DFT results

Task: estimate the r²SCAN+rVV10 result for B8 baria(11-20) (11.2 Å film).
Answer: specific surface energy 0.82 J/m^2

Q: What does r2SCAN give for the (11-20) surface of Cr2ZnC (R-3m) (5.6 Å film)?
A: The specific surface energy is 1.80 J/m^2.

Task: estimate the HSEsol result for the (100) surface of Ti2Nb3Ru5 (C2/m) (19.4 Å film) (remark: doubtful: it includes the strain energy of another functional's geometry).
Answer: specific surface energy 2.66 J/m^2

Q: What does r2SCAN give for the (11-20) surface of YScPd4Sn2 (R-3m) (11.6 Å film)?
A: The specific surface energy is 1.16 J/m^2.

Task: estimate the PBEsol result for the (0001) surface of Ba3Sr3Ca (P63/m) (3.4 Å film).
Answer: specific surface energy 0.42 J/m^2

Q: What does vdW-DF-cx give for Mo<sub>2</sub>RhNi(1 1 0) (#47) (8.8 Å film) (remark: doubtful: it includes the strain energy of another functional's geometry)?
A: The specific surface energy is 2.96 J/m^2.

Q: What does HSEsol+SOC give for LaYRuCu(1 1 0) (#216) (12.2 Å film) (remark: doubtful: it includes the strain energy of another functional's geometry)?
A: The specific surface energy is 1.09 J/m^2.

Task: estimate the PBEsol result for Ga<sub>2</sub>BP<sub>3</sub>(11-20) (#156) (3.6 Å film).
Answer: specific surface energy 0.57 J/m^2

Q: What does optB86b-vdW give for ScRu<sub>2</sub>P<sub>2</sub>(1 0 0) (#139) (6.0 Å film) (remark: doubtful: it includes the strain energy of another functional's geometry)?
A: The specific surface energy is 2.22 J/m^2.

Q: What does r2SCAN give for SmRu<sub>2</sub>Si<sub>2</sub>(1 0 0) (#139) (4.2 Å film)?
A: The specific surface energy is 2.10 J/m^2.

Task: estimate the HSE06 result for the (100) surface of SrRuFeGe2 (I-4m2) (4.1 Å film) (remark: doubtful: it includes the strain energy of another functional's geometry).
Answer: specific surface energy 1.20 J/m^2

Q: What does PBEsol+D3(BJ) give for the (110) surface of CaZnAs (C2/m) (11.6 Å film) (remark: doubtful: it includes the strain energy of another functional's geometry)?
A: The specific surface energy is 1.38 J/m^2.

Q: What does PET-OMAD-S (machine-learned potential) give for MgTi<sub>2</sub>Pt<sub>2</sub>(1 0 0) (#127) (7.5 Å film)?
A: The specific surface energy is 2.10 J/m^2.

Task: estimate the r2SCAN result for W<sub>5</sub>Mo(1 0 1) (#123) (12.0 Å film).
Answer: specific surface energy 3.97 J/m^2

Task: estimate the HSE06 result for the (100) surface of BaMg2Ge2 (I4/mmm) (9.2 Å film) (remark: doubtful: it includes the strain energy of another functional's geometry).
Answer: specific surface energy 0.87 J/m^2

Task: estimate the HSE06 result for Ag<sub>2</sub>CdSiS<sub>4</sub>(1 0 0) (#121) (13.8 Å film).
Answer: specific surface energy 0.65 J/m^2

Q: What does HSE06 give for the (100) surface of beta-MoGe2 (I4/mmm) (8.2 Å film) (remark: doubtful: it includes the strain energy of another functional's geometry)?
A: The specific surface energy is 2.31 J/m^2.

Task: estimate the PBEsol result for the (110) surface of Ta2Nb2Mn (I4/mmm) (8.9 Å film).
Answer: specific surface energy 2.58 J/m^2

Task: estimate the PET-OMAD-S (machine-learned potential) result for TiPtGe<sub>2</sub>(0 1 0) (#26) (12.9 Å film).
Answer: specific surface energy 1.48 J/m^2

Task: estimate the MACE-MPA-0 (machine-learned potential) result for PtNiZn<sub>3</sub>(0 0 1) (#15) (6.4 Å film).
Answer: specific surface energy 1.02 J/m^2

Task: estimate the HSE03 result for the (10-10) surface of CaMgAl (P-62m) (13.5 Å film) (remark: doubtful: it includes the strain energy of another functional's geometry).
Answer: specific surface energy 0.92 J/m^2

Q: What does LDA give for the (1 0 0) surface of cobalt digermanide (CoGe<sub>2</sub>) (#12) (14.4 Å film) (remark: doubtful: it includes the strain energy of another functional's geometry)?
A: The specific surface energy is 1.36 J/m^2.

Task: estimate the r2SCAN result for Pb<sub>4</sub>SnSe<sub>2</sub>Te<sub>3</sub>(0 1 0) (#12) (6.7 Å film).
Answer: specific surface energy 0.47 J/m^2

Q: What does PBEsol give for the (100) surface of SrCo2GeN (Cmcm) (5.8 Å film)?
A: The specific surface energy is 1.62 J/m^2.